First-principles data

formula; symmetry; case; method; remark; result
Al3Ir; P6_3/mmc; holes; HSE06 + spin-orbit coupling; -; "Seebeck coefficient at 300 K (doping 1e+18 per cm³) -4 μV/K; Seebeck coefficient at 300 K (doping 1e+19 per cm³) -4 μV/K; Seebeck coefficient at 300 K (doping 1e+20 per cm³) -4 μV/K; Seebeck coefficient at 300 K (doping 1e+21 per cm³) -4 μV/K"
PtSr8Si2O14; C2; electrons; HSE06 + spin-orbit coupling; -; "Seebeck coefficient at 300 K (doping 1e+18 per cm³) -685 μV/K; Seebeck coefficient at 300 K (doping 1e+19 per cm³) -487 μV/K; Seebeck coefficient at 300 K (doping 1e+20 per cm³) -289 μV/K; Seebeck coefficient at 300 K (doping 1e+21 per cm³) -92 μV/K"
Sn5TeSe4; C2/m; holes; r2SCAN + spin-orbit coupling; The undoped crystal's own electrons and holes change the coefficient by 10 μV/K or more up to 10¹⁸ per cm³ at 300 K, up to 10¹⁹ at 600 K and up to 10²⁰ at 900 K, and the second set's often at heavier doping and lower temperature too. Those values, of which some even have their sign reversed, hang on the gap, and on giving electrons and holes the same relaxation time. r2SCAN usually makes a gap too narrow. HSE06 gives these bands a gap of 0.14 eV; "Seebeck coefficient at 300 K (doping 1e+18 per cm³) 132 μV/K; Seebeck coefficient at 300 K (doping 1e+19 per cm³) 227 μV/K; Seebeck coefficient at 300 K (doping 1e+20 per cm³) 73 μV/K; Seebeck coefficient at 300 K (doping 1e+21 per cm³) 42 μV/K"
AgCdAlTe3; Cm; electrons; HSE06 + spin-orbit coupling; -; "Seebeck coefficient at 300 K (doping 1e+18 per cm³) -245 μV/K; Seebeck coefficient at 300 K (doping 1e+19 per cm³) -91 μV/K; Seebeck coefficient at 300 K (doping 1e+20 per cm³) -66 μV/K"
Ta2Sr2O7; Cmc2_1; holes; r2SCAN + spin-orbit coupling; -; "Seebeck coefficient at 300 K (doping 1e+18 per cm³) 697 μV/K; Seebeck coefficient at 300 K (doping 1e+19 per cm³) 499 μV/K; Seebeck coefficient at 300 K (doping 1e+20 per cm³) 302 μV/K; Seebeck coefficient at 300 K (doping 1e+21 per cm³) 117 μV/K"
Mo2CaO7; P2_1; electrons; HSE06 + spin-orbit coupling; The electrons are so heavy that they may hop rather than move in bands, which the calculation assumes; "Seebeck coefficient at 300 K (doping 1e+18 per cm³) -735 μV/K; Seebeck coefficient at 300 K (doping 1e+19 per cm³) -537 μV/K; Seebeck coefficient at 300 K (doping 1e+20 per cm³) -339 μV/K; Seebeck coefficient at 300 K (doping 1e+21 per cm³) -148 μV/K"
Ni3K2S4; Fddd; holes; HSE06 + spin-orbit coupling; -; "Seebeck coefficient at 300 K (doping 1e+18 per cm³) 645 μV/K; Seebeck coefficient at 300 K (doping 1e+19 per cm³) 447 μV/K; Seebeck coefficient at 300 K (doping 1e+20 per cm³) 249 μV/K; Seebeck coefficient at 300 K (doping 1e+21 per cm³) 64 μV/K"
In4Ba3O9; R32; holes; r2SCAN + spin-orbit coupling; -; "Seebeck coefficient at 300 K (doping 1e+18 per cm³) 765 μV/K; Seebeck coefficient at 300 K (doping 1e+19 per cm³) 566 μV/K; Seebeck coefficient at 300 K (doping 1e+20 per cm³) 368 μV/K; Seebeck coefficient at 300 K (doping 1e+21 per cm³) 169 μV/K"
K3VO10S2; P2_1; holes; HSE06 + spin-orbit coupling; The holes are so heavy that they may hop rather than move in bands, which the calculation assumes; "Seebeck coefficient at 300 K (doping 1e+18 per cm³) 776 μV/K; Seebeck coefficient at 300 K (doping 1e+19 per cm³) 577 μV/K; Seebeck coefficient at 300 K (doping 1e+20 per cm³) 378 μV/K; Seebeck coefficient at 300 K (doping 1e+21 per cm³) 171 μV/K"
Ba6AsP3; R3; holes; HSE06 + spin-orbit coupling; -; "Seebeck coefficient at 300 K (doping 1e+18 per cm³) 693 μV/K; Seebeck coefficient at 300 K (doping 1e+19 per cm³) 494 μV/K; Seebeck coefficient at 300 K (doping 1e+20 per cm³) 298 μV/K; Seebeck coefficient at 300 K (doping 1e+21 per cm³) 111 μV/K"
CdSe; R3m; electrons; HSE06 + spin-orbit coupling; -; "Seebeck coefficient at 300 K (doping 1e+18 per cm³) -220 μV/K; Seebeck coefficient at 300 K (doping 1e+19 per cm³) -75 μV/K"
ZnCu2SiSeS3; Cm; holes; r2SCAN + spin-orbit coupling; -; "Seebeck coefficient at 300 K (doping 1e+18 per cm³) 569 μV/K; Seebeck coefficient at 300 K (doping 1e+19 per cm³) 374 μV/K; Seebeck coefficient at 300 K (doping 1e+20 per cm³) 196 μV/K; Seebeck coefficient at 300 K (doping 1e+21 per cm³) 96 μV/K"